RPBE//rev-vdW-DF2 gives detachment of acac from BH in BHOC(CH₃)(CHC(CH₃)(O))* on Ru(10-11), with both fragments remaining adsorbed (acac: acetylacetonate) (remark: not checked against measurements) an energy of reaction with all species adsorbed separately of -0.40 eV.

r²SCAN + Boltzmann transport with a constant relaxation time predicts that LiTi3S6 (space group P-3m1) (r2SCAN structure) (remark: this method missed its lab check on Hall coefficients for a constant mean free path; without dispersion, so weakly bound layers or chains may lie too far apart; so anisotropic that a polycrystal's value can lie far from the mean; numerically unsure, as it hardly conducts in one direction) has a normal Hall coefficient at 295 K (low field along a, negative for n-type conduction) of -12.2 ×10⁻¹⁰ m³/C, a RH (ordinary, B → 0, B ∥ c, T = 295 K, negative if electron-like) of -5.65 ×10⁻¹⁰ m³/C and an ordinary Hall effect (OHE) coefficient averaged over orientations at 295 K (weak field, negative for electrons) of -10.0 ×10⁻¹⁰ m³/C.

r2SCAN gives a complex of a hydrogen interstitial and nitrogen at the oxygen position in baddeleyite-type hafnium dioxide (O site surrounded by 3 Hf atoms averaging 2.08 Å away, m_tot(q = +1) = 1 μB, m_tot(q = 0) = 0 μB) (remark: one charge is never the lowest (negative U); such energies were too low in their lab check) an Eem for electron capture at q = +1 (vertical, if radiative) of 2.81 eV.

r2SCAN gives W on Ti's site in C54 TiSi2 (space group Fddd) (remark: not checked against measurements) a relaxation volume of -3.1 Å³, a formation energy sensitivity to equibiaxial tensile strain in the (001) plane, ∂E_form/∂ε of 44 meV/% and a dE_f/dε (uniaxial stress ∥ [100], tensile ε > 0) of 20 meV/%.

optB88-vdW//rev-vdW-DF2 predicts that CH₃C(CH₂)(CH₃)N* dissociation to CH₃C(CH₂)CH₃* and N* on Mo/Si-terminated t-MoSi₂(110) (remark: the same calculation in rev-vdW-DF2 missed its lab check) has an Ea from the adsorbed reactant of 0.50 eV.

B3LYP-D4/C-PCM predicts that the second transition state in the aqueous cleavage of the Si-N bond of Si(NH2)3-NH2 (a cluster model of silicon nitride) by HF with HCl (3 further explicit waters, etchant at 1 mol/L, its parts already together, associative path; at this point: Si-N breaks) has a silicon–nitrogen separation along the bond to the leaving group of 3.036 Å and a modulus of the imaginary frequency ωi of 116 cm^-1.

r²SCAN with spin–orbit coupling + Boltzmann transport with a constant mean free path gives CsCl-type ReTi (r2SCAN-relaxed structure) (remark: the same calculation in r2SCAN missed its lab check) a 1/(e·abs(mean RH)) at 295 K of 3.65 ×10²² cm⁻³ and a Hall mobility μH at 295 K per nanometer of mean free path of 2.57 cm²/(V s).

r2SCAN gives an O atom (bonded to 1 Ga and 2 Zn; 3.78 Å from the defect) at interstitial H (charge -1; as a hydroxyl; nearest metals Zn at 2.4 Å, Ga at 2.4 Å, Zn at 2.6 Å, Ga at 2.9 Å and Zn at 3.2 Å) in amorphous indium gallium zinc oxide with an atomic ratio of In:Ga:Zn = 1:3:6 (remark: such values missed their lab check; a learned potential made the glass; it may ionize in a larger cell; metals trap two of the electrons, and in HSE06 such forms are almost never as stable as charge +1) an electric quadrupole coupling constant C_Q of the O-17 nucleus of 6.01 MHz and an EFG tensor asymmetry of 0.20.

ωB97X-D3(BJ) predicts that the post-reactive complex for SiCl₃(CH₂CH₂CH₃) + Si(O)(OSiH₃)₃ → SiCl₃(CHCH₂CH₃) + Si(OH)(OSiH₃)₃ (gas phase) (doublet; second reactant: a molecular model of a non-bridging oxygen, which is an Si-O radical; surface modeled: silica) has an entropy minus the summed entropies of the isolated reactants, all at 1 bar and 298 K of -198.7 J/(mol K), a Hirshfeld charge of the first reactant fragment of 0.25 e and a fragment spin population of reactant 1 of 0.98.

B2GP-PLYP-D3(BJ)//ωB97X-D3(BJ) predicts that the reaction MoOClBr(g) + e⁻ → MoOCl(g) + Br⁻(g) (remark: not checked against measurements) has a minimum energy thermochemically required for the reaction at 0 K of 0.65 eV.

LAK on r²SCAN geometries gives an In atom (with a share of the trapped electrons; neighbours O at 2.13, 2.13, 2.27, 2.48 and 2.59 Å; nearest metal Zn at 2.86 Å; 4.5 Å from the defect) at interstitial H (charge -1; as a hydroxyl; nearest metals Zn at 2.4 Å, Ga at 2.5 Å, Ga at 2.6 Å, In at 2.8 Å and Ga at 2.8 Å) in amorphous indium gallium zinc oxide with an atomic ratio of In:Ga:Zn = 2:1:2 (remark: such values missed their lab check, which had only other elements; a learned potential made the glass; the structure isn't a minimum in HSE06; it may ionize in a larger cell; metals trap two of the electrons, and in HSE06 such forms are almost never as stable as charge +1; includes a lasting rearrangement of the glass; the sign means little, as η is near 1) a ¹¹⁵In C_Q of -207 MHz and an EFG tensor asymmetry of 0.91.

B2GP-PLYP-D3(BJ)//ωB97X-D3(BJ) predicts that gaseous B(CF3)2 (name: bis(trifluoromethyl)boron) (remark: not checked against measurements; a ground state's spin is unsure) has an AEA of 2.07 eV and a negative-ion vertical detachment energy of 2.45 eV.